Q: What does DFT (r2SCAN) give for L12 Mn3Rh (space group Pm-3m, #221)?
A: The V/N is 14.1 Å^3/atom.

Q: What does DFT (r2SCAN) give for tetragonal YNb2Co2 (space group I4/mmm, #139)?
A: The intensity reflection coefficient at 450 nm is 57 %, the intensity reflection coefficient at 550 nm is 52 %, the intensity reflection coefficient at 633 nm is 49 % and the intensity reflection coefficient at 650 nm is 49 %.

Task: estimate the hybrid DFT (HSE06) result for LaCu2O4 (space group I41/a).
Answer: computed min. direct gap 1.77 eV

Q: What does r2SCAN+rVV10 give for triclinic C22H28N2O4 (space group P-1, #2)?
A: The elastic constant C11 is 32.5 GPa, the elastic constant C12 is 6.6 GPa, the elastic constant C13 is 12.9 GPa, the elastic constant C22 is 33.0 GPa, the elastic constant C23 is 5.3 GPa and the elastic constant C33 is 17.3 GPa.

Q: What does r2SCAN+rVV10 give for hexagonal Y3Zr2Sb3 (space group P6_3/mcm, #193)?
A: The ε1 at 633 nm is 2.2 and the imaginary permittivity ε″ at 633 nm is 14.

Q: What does r2SCAN+rVV10 give for monoclinic CsRbSnTe2Se (space group C2/m, #12)?
A: The shortest Sn–Se distance is 2.48 Å, the shortest Sn–Te distance is 2.69 Å, the shortest Rb–Se distance is 3.44 Å and the shortest Cs–Se distance is 3.64 Å.

Q: What does DFT (r2SCAN) give for orthorhombic ScMg5In6 (space group Immm, #71)?
A: The intensity reflection coefficient at 450 nm is 72 %, the intensity reflection coefficient at 550 nm is 70 %, the intensity reflection coefficient at 633 nm is 72 % and the intensity reflection coefficient at 650 nm is 72 %.

Q: What does r2SCAN+U shifted to the HSE06 gap give for BaMnFeF7 (space group P21/c)?
A: The refractive index along the a axis at 589 nm is 1.63, the index of refraction at 589 nm for light polarized perpendicular to the ab-plane is 1.65 and the refractive index nb at 589 nm is 1.66.

Task: estimate the r2SCAN+rVV10 result for C12H10Cl2N6O8 (space group P-1).
Answer: average QTAIM atomic volume of C 9.6 Å^3, average QTAIM atomic volume of H 4.8 Å^3, average QTAIM atomic volume of O 16.5 Å^3, average QTAIM atomic volume of N 13.3 Å^3 and average QTAIM atomic volume of Cl 5.5 Å^3

Q: What does DFT (r2SCAN) give for trigonal Hf6ON (space group P-31c, #163)?
A: The shear modulus μ is 84.5 GPa, the E is 215 GPa, the negative ratio of transverse to axial strain is 0.27, the mass density is 13.3 g/cm3, the B is 159 GPa and the elastic anisotropy index Aᵁ is 0.08.

Q: What does DFT (r2SCAN) give for BiSc2RuO8 (space group Cmmm)?
A: The average QTAIM atomic volume of Bi is 13.4 Å^3, the average QTAIM atomic volume of Sc is 8.4 Å^3, the average QTAIM atomic volume of Ru is 9.9 Å^3 and the average QTAIM atomic volume of O is 13.2 Å^3.

Q: What does DFT (r2SCAN) give for Fr3NpF7 (space group Cm)?
A: The electron density-of-states effective mass is 37 m₀, the effective density of states in the conduction band at 300 K is 5.6e+21 cm^-3, the ΔE to next CB (same spin) is 0.00 eV, the valence band DOS mass is 41 m₀, the valence-band effective DOS at 300 K is 6.7e+21 cm^-3 and the VB1–VB2 splitting in the spin channel of the VBM is 0.00 eV.

Q: What does r2SCAN+U shifted to the HSE06 gap give for monoclinic SrLaMnSbO6 (space group Pc, #7)?
A: The long-wavelength limit of the optical refractive index n∞ is 2.00, the optical permittivity ε_opt is 4.00, the n(589 nm) is 2.04, the long-wavelength birefringence is 0.018, the birefringence Δn at 589 nm is 0.019 and the Abbe's number is 31.

Q: What does DFT (r2SCAN) give for tetragonal CaLa2Ag2 (space group P4/mbm, #127)?
A: The enthalpy of formation is -0.21 eV/atom.

Q: What does r2SCAN+rVV10 give for monoclinic C7H14BiNO2S2 (space group P2_1, #4)?
A: The electron density-of-states effective mass is 5.5 m₀, the effective density of states in the conduction band at 300 K is 3.3e+20 cm^-3, the gap to the next-higher conduction band is 0.07 eV, the effective mass of holes is 3.0 m₀, the valence band DOS mass is 7.1 m₀ and the valence-band effective DOS at 300 K is 4.8e+20 cm^-3.

Q: What does DFT (r2SCAN) give for hexagonal Ag3In5 (space group P6_3/mcm, #193)?
A: The CIELAB lightness L* is 94, the redness (a*) is 0.00, the colour coordinate b* is 0.00 and the CIE 1976 a,b chroma is 0.00.

Q: What does DFT (r2SCAN) give for rhombohedral Zr4NbNi5Sn5 (space group R3m, #160)?
A: The imaginary part of the interband dielectric function at 0.5 eV is 8.1, the imaginary part of the interband dielectric function at 0.75 eV is 3.3, the imaginary part of the interband dielectric function at 1 eV is 0.66, the imaginary part of the interband dielectric function at 1.25 eV is 1.3, the imaginary part of the interband dielectric function at 1.5 eV is 7.5 and the imaginary part of the interband dielectric function at 2 eV is 23.

Task: estimate the DFT (r2SCAN) result for tetragonal CaY2As2 (space group P4/mbm, #127).
Answer: intraband plasma frequency 1.43 eV, Fermi velocity vF (rms) 3.52 ×10⁵ m/s, λ × ρ0 89.4 ×10⁻¹⁶ Ω m², lowest free-carrier plasma energy 1.13 eV, largest principal value of ωp 1.56 eV and ρλ product along the best axis 76.7 ×10⁻¹⁶ Ω m²

Task: estimate the DFT (r2SCAN) result for trigonal Sr3CuTe2O9 (space group P-3m1, #164).
Answer: shortest Te–O distance 1.93 Å, shortest Cu–O distance 2.09 Å and shortest Sr–O distance 2.83 Å

Task: estimate the DFT (r2SCAN) result for tetragonal Ni5RuZn4 (space group P4/mmm, #123).
Answer: μ_Ru 0.31 Bohr magnetons

Task: estimate the r2SCAN+U result for tetragonal InGeWO6 (space group P4_2nm, #102).
Answer: B/G 2.11, speed of sound (longitudinal) 7.03 km s⁻¹, shear wave velocity 3.78 km s⁻¹, average sound velocity 4.23 km s⁻¹, ΘD 565 K and minimum lattice thermal conductivity 1.6 W m-1 K-1

Q: What does r2SCAN+rVV10 give for triclinic C3BiH9 (space group P-1, #2)?
A: The band-gap shift per unit pressure is -146 meV/GPa, the computed band-gap deformation potential dE_g/d ln V is 1.19 eV, the computed direct band gap deformation potential ∂Eg,dir/∂ln V is 0.87 eV and the B is 8.1 GPa.

Task: estimate the DFT (r2SCAN) result for orthorhombic Mo2Ir3B5 (space group Imm2, #44).
Answer: ε1 at 633 nm 4.2 and imaginary permittivity ε″ at 633 nm 24

Q: What does r2SCAN+U give for rhombohedral Sr6Mn5O15 (space group R32, #155)?
A: The electron band mass is 4.40 m₀.